{"formula": "Co2BaGeP", "sg": "I4mm, #107", "xc": "r²SCAN", "CIELAB lightness": 70, "CIE a*": 5, "b* value": 9, "chroma (C*ab)": 10}
{"formula": "Sn2Au15La2", "sg": "R-3m, #166", "xc": "r²SCAN", "absorption cross section per unit volume of a small sphere in water from 400 to 700 nm [μm²/μm³]": 20, "absorption cross section per unit volume of a small sphere in water from 700 to 1350 nm [μm²/μm³]": 5.0}
{"formula": "Cr4WHf", "sg": "F-43m, #216", "xc": "r²SCAN", "hafnium 5d occupation number per atom": 3.0, "centroid of the occupied Hf 5d PDOS (EF = 0) [eV]": -2.53, "tungsten 5d occupation number per atom": 4.9, "centroid of the occupied W 5d PDOS (EF = 0) [eV]": -2.58, "chromium 3d occupation number per atom": 5.2, "centroid of the occupied Cr 3d PDOS (EF = 0) [eV]": -2.20}
{"formula": "AuBO3", "sg": "P21/c", "xc": "r2SCAN+rVV10", "modulus of rigidity [GPa]": 34.2, "elastic modulus [GPa]": 89.8, "ν": 0.31, "volumetric mass density [g cm⁻³]": 7.33, "K [GPa]": 48.4, "elastic anisotropy index Aᵁ": 31}
{"formula": "Al4Nb5", "sg": "P6_3/mcm, #193", "xc": "r²SCAN", "Drude plasma energy ħΩ_p [eV]": 2.65, "RMS Fermi velocity [×10⁵ m/s]": 3.00, "interconnect figure of merit ρλ [×10⁻¹⁶ Ω m²]": 22.3, "plasma frequency along the direction where it is lowest [eV]": 2.53, "maximum plasma frequency [eV]": 2.89, "ρλ along the most favorable axis [×10⁻¹⁶ Ω m²]": 19.7}
{"formula": "SnAg8Ca3", "sg": "R3m, #160", "xc": "r²SCAN", "volume per atom [Å³/atom]": 21.3}
{"formula": "C8H6N4O2", "sg": "P21/c", "xc": "r2SCAN+rVV10", "DOS effective mass md* of the conduction band [m₀]": 6.5, "electron effective density of states (Nc) at room temperature [cm^-3]": 4.1e+20, "energy offset of the second conduction band from the first [eV]": 0.00, "effective mass (holes) [m₀]": 2.9, "hole DOS mass mdh [m₀]": 7.0, "valence band effective density of states Nv at room temperature [cm^-3]": 4.6e+20}
{"formula": "AlCoY", "sg": "Pnma, #62", "xc": "r²SCAN", "Vzz(Al) [×10²¹ V/m²]": -1.80, "(Vxx − Vyy)/Vzz at the Al site": 0.04, "absolute value of the nuclear quadrupole coupling constant of aluminum [MHz]": 6.38, "frequency of the uppermost Al NQR line [MHz]": 1.91}
{"formula": "Na2C2O4N8·3H2O", "sg": "C2", "xc": "r2SCAN shifted to the HSE06 gap", "RI at 589 nm (60° from the c axis)": 1.43, "real part of the refractive index for E ∥ b at 589 nm": 1.81, "589 nm refractive index along an indicatrix axis inclined at 21° to a": 2.25}
{"formula": "InNp2F8", "sg": "C2/m", "xc": "r2SCAN+U", "neptunium 5f occupation number per atom": 3.8, "normalized first moment of the occupied Np 5f projected density of states about the VBM [eV]": -1.34, "fluorine 2p occupation number per atom": 5.5, "normalized first moment of the occupied F 2p projected density of states about the VBM [eV]": -5.45}
{"formula": "Fe2As", "sg": "P4/nmm", "xc": "r²SCAN", "average Bader charge of Fe [e]": 0.37, "average Bader charge of As [e]": -0.74}
{"formula": "Al3Ru2Ni", "sg": "P4/mmm, #123", "xc": "r²SCAN", "N_3d(EF) of Ni in states/(eV·Ni atom)": 0.42, "N_4d(EF) of Ru in states/(eV·Ru atom)": 0.98, "N_3p(EF) of Al in states/(eV·Al atom)": 0.16}
{"formula": "C11H16Cl3N3OV", "sg": "P2_1, #4", "xc": "r2SCAN+rVV10", "electron effective mass at 11° from the a axis [m₀]": 30, "b-axis electron effective mass [m₀]": 50}
{"formula": "Gd(HF)(BF4)2F", "sg": "P21/m", "xc": "r2SCAN shifted to the HSE06 gap", "static refractive index n(0)": 1.38, "optical dielectric constant": 1.91, "real part of the complex refractive index at 589 nm": 1.39, "Δn(λ → ∞)": 0.008, "birefringence at a wavelength of 589 nm": 0.008, "Abbe coefficient": 150}
{"formula": "Rb2Ga2O(PO4)2", "sg": "P-1", "xc": "HSE06", "calculated energy gap [eV]": 5.96}
{"formula": "Ir5MoV4", "sg": "P4/mmm, #123", "xc": "r²SCAN", "μ_0M_s [T]": 0.25, "Fermi-level spin polarization [%]": -7}
{"formula": "ZrHf2ScP4", "sg": "P2/m, #10", "xc": "r²SCAN", "shortest Hf–P bond length [Å]": 2.61, "shortest Sc–P bond length [Å]": 2.64, "shortest Zr–P bond length [Å]": 2.65}
{"formula": "RbPrW2O8", "sg": "C2/c", "xc": "r²SCAN", "electron effective mass [m₀]": 4.30}
{"formula": "IrRh2CoO8", "sg": "P2/m, #10", "xc": "r2SCAN+U", "volume per atom [Å³/atom]": 10.0}
{"formula": "Ba2OSe", "sg": "Cmc2_1, #36", "xc": "r2SCAN+rVV10", "effective mass of holes in the a direction [m₀]": 1.6, "m*h,b [m₀]": 2.5, "mh* (∥ c) [m₀]": 2.7}
{"formula": "AgRh2Mg8", "sg": "C2/m, #12", "xc": "r²SCAN", "modulus of rigidity [GPa]": 24.9, "elastic modulus [GPa]": 65.9, "ν": 0.32, "volumetric mass density [g cm⁻³]": 4.21, "K [GPa]": 58.9, "elastic anisotropy index Aᵁ": 6.2}
{"formula": "C5H6ClNO5", "sg": "P-1, #2", "xc": "r2SCAN+rVV10", "VB1–VB2 splitting [eV]": 0.24}
{"formula": "Li2PaPt2", "sg": "R-3m", "xc": "r²SCAN", "formation energy from the elements [eV per atom]": -0.79}
{"formula": "GaRhCoTi", "sg": "F-43m, #216", "xc": "r²SCAN", "real permittivity ε′ at 633 nm": 17, "imaginary part of the dielectric constant at a wavelength of 633 nm": 17}